Computed values

| compound | space group | functional | result |
|---|---|---|---|
| CrN | I41md | r2SCAN meta-GGA | volume-normalised absorption cross-section of a small spherical particle in water over 400–700 nm 12 μm²/μm³; volume-normalised absorption cross-section of a small spherical particle in water over 700–1350 nm 4.9 μm²/μm³ |
| TaMo | P4/nmm | r2SCAN meta-GGA | real relative permittivity (n² − k²) at 633 nm 0.65; imaginary dielectric function ε_2(633 nm) 26 |
| ScTa2Mn9 | R-3m | r2SCAN meta-GGA | average QTAIM charge of Sc 1.56 e; average QTAIM charge of Ta 0.62 e; average QTAIM charge of Mn -0.31 e |
| Sr3Cu2Zn2Bi4 | P-3m1 | r2SCAN+rVV10 | atomic volume 27.8 Å^3/atom |
| Y₈Ge₃PSe₄ | R-3m | r2SCAN meta-GGA | atomic volume 24.7 Å^3/atom |
| ordered Sn₀.₂₅Ge₀.₂₅Si₀.₅ | I-42d | r2SCAN meta-GGA | hole effective mass in the ab plane 0.27 m_0; hole effective mass along [001] 0.26 m_0 |
| HfZrTiNb | P4mm | r2SCAN meta-GGA | volume-normalised absorption cross-section of a small spherical particle in water over 400–700 nm 14 μm²/μm³; volume-normalised absorption cross-section of a small spherical particle in water over 700–1350 nm 4.2 μm²/μm³ |
| C₆H₂₀N₂O₈P₂ | P2₁/c | r2SCAN+rVV10 | electron band mass 1.60 m_0 |
| ScHfCu₄ | P4/mmm | r2SCAN meta-GGA | local magnetic moment on Hf 0.12 Bohr magnetons |
| CaBi2O(PO4)2 | Pnma | r2SCAN meta-GGA | calculated lowest direct bandgap 3.11 eV; calculated fundamental gap including spin–orbit effects 2.58 eV |
| Na₂(NH₃)₈P₃H₃ | P2₁/m | r2SCAN+rVV10 | density of states effective mass for electrons 1.4 m_0; effective DOS N_c (T = 300 K) 3.9e+19 cm⁻³; ΔE to next CB 0.15 eV; m_h* 4.3 m_0; DOS effective mass m*_DOS (holes) 6.7 m_0; N_v at 300 K 4.3e+20 cm⁻³ |
| KTlHgS2 | P2/c | HSE06 hybrid DFT | calculated lowest direct bandgap 2.08 eV; calculated fundamental gap including spin–orbit effects 1.99 eV; calculated lowest direct energy gap with spin–orbit effects 1.99 eV |
| TlScSb₂O₈ | Cmmm | r2SCAN meta-GGA | minimum Sb–O interatomic distance 1.95 Å; minimum Sc–O interatomic distance 2.06 Å; minimum Tl–O interatomic distance 2.20 Å |
| Ni₄Mo₄O₁₇(O₂) | P1 | r2SCAN+U | mean Ni Bader volume 8.5 Å3; mean Mo Bader volume 11.0 Å3; mean O Bader volume 15.7 Å3 |
| BaPt₂SnSb | P2₁/m | r2SCAN meta-GGA | minimum Pt–Sb interatomic distance 2.69 Å; minimum Pt–Sn interatomic distance 2.71 Å; minimum Ba–Pt interatomic distance 3.30 Å |
| ScIrZnGa | F-43m | r2SCAN meta-GGA | wavelength of the reflectance dip 400 nm; R at the reflectance dip 39 % |